Task: estimate the HSE06 result for RaYbCuS3 [Cmcm].
Answer: largest sphere-integrated Yb moment magnitude 0.96 μ_B

Q: What does r2SCAN give for Li$_{6}$PaO$_{6}$ [R-3m, rhombohedral]?
A: The Pa magnetic moment is 0.08 μ_B and the O magnetic moment is 0.14 μ_B.

Q: What does r2SCAN give for EuRh$_{3}$B$_{2}$ [P6/mmm, hexagonal]?
A: The bulk elastic modulus is 207 GPa.

Task: estimate the r2SCAN result for Hf2Mn3Ga [P63/mmc].
Answer: minimum Mn–Mn interatomic distance 2.56 Å, nearest-neighbour bond length d(Mn–Ga) 2.58 Å and nearest-neighbour bond length d(Hf–Mn) 2.92 Å

Task: estimate the r2SCAN+rVV10 result for CsHgCl$_{2}$ [I4/mmm, tetragonal].
Answer: CIE 1976 lightness 53, a* (CIELAB colour) -9, colour coordinate b* 7 and CIELAB chroma C* 11

Task: estimate the r2SCAN result for Gd2Cu2In [P4/mbm].
Answer: shear elastic modulus 37.2 GPa, elastic modulus (E) 95.8 GPa, lateral contraction ratio ν 0.29, ρ$_{calc}$ 8.56 g/cm^3, modulus of hydrostatic compression 74.9 GPa and universal anisotropic index 0.57

Task: estimate the r2SCAN+rVV10 shifted to the HSE06 gap result for C$_{8}$H$_{18}$Cl$_{3}$O$_{5}$Pr [P-1, triclinic].
Answer: n(589 nm) at 35° from c 1.65, RI at 589 nm (vibration direction 12° from a) 1.66 and n(589 nm) at 39° from the b axis 1.68

Task: estimate the r2SCAN shifted to the HSE06 gap result for krieselite (Al$_{2}$GeO$_{4}$F$_{2}$).
Answer: refractive index extrapolated to infinite wavelength 1.62, high-frequency relative permittivity 2.63, 589 nm refractive index 1.63, long-wavelength birefringence 0.005, 589 nm birefringence 0.004 and Abbe coefficient 79

Q: What does r2SCAN+U+rVV10 give for KMnBr$_{2}$Cl [P4/mmm, tetragonal]?
A: The conduction-band density-of-states effective mass is 0.34 m0, the effective DOS N$_{c}$ (T = 300 K) is 4.9e+18 per cm³, the CB1–CB2 separation within the CBM spin channel is 0.39 eV, the valence-band hole effective mass is 1.5 m0, the effective hole mass for density of states calculations is 6.0 m0 and the valence band effective density of states N$_{v}$ at 300 K is 3.7e+20 per cm³.

Q: What does r2SCAN give for RaH$_{2}$SiP$_{4}$O$_{14}$ [P-1, triclinic]?
A: The hole eff. mass (15° from [110]) is 4.8 m0, the hole eff. mass (12° from ab-plane normal) is 9.1 m0 and the hole eff. mass (11° from [1−10]) is 27 m0.

Q: What does r2SCAN give for BaAu$_{4}$In$_{6}$ [P-6m2, hexagonal]?
A: The average volume of barium atoms by Bader partitioning is 27.4 Å^3, the average volume of gold atoms by Bader partitioning is 26.1 Å^3 and the average volume of indium atoms by Bader partitioning is 21.1 Å^3.

Task: estimate the r2SCAN result for Ni$_{2}$ZnGa$_{2}$ [P-3m1, trigonal].
Answer: second-order elastic constant C$_{11}$ 220 GPa, second-order elastic constant C$_{12}$ 99.5 GPa, second-order elastic constant C$_{13}$ 81.1 GPa, second-order elastic constant C$_{33}$ 307 GPa, second-order elastic constant C$_{44}$ 60.7 GPa and second-order elastic constant C$_{14}$ -12.1 GPa

Q: What does r2SCAN give for Fe2Pd8Te [C2/m]?
A: The saturation magnetisation μ_0M_s is 0.58 T and the P(E$_{F}$) is -36 %.

Task: estimate the r2SCAN result for CaZnAl$_{2}$ [Cmcm, orthorhombic].
Answer: DOS at E$_{F}$ 0.30 per eV per atom

Task: estimate the r2SCAN+rVV10 result for K$_{2}$NdTbSe$_{4}$ [P2/m, monoclinic].
Answer: b-axis electron effective mass 0.48 m0, electron effective mass at 2° from the a axis 0.50 m0 and electron effective mass in a direction tilted 2 degrees from the perpendicular to the ab plane 0.77 m0

Q: What does r2SCAN give for BaSrAg$_{2}$ [Fm-3m, cubic]?
A: The average Bader charge of Ba is 1.11 e, the average Bader charge of Sr is 1.29 e and the average Bader charge of Ag is -1.20 e.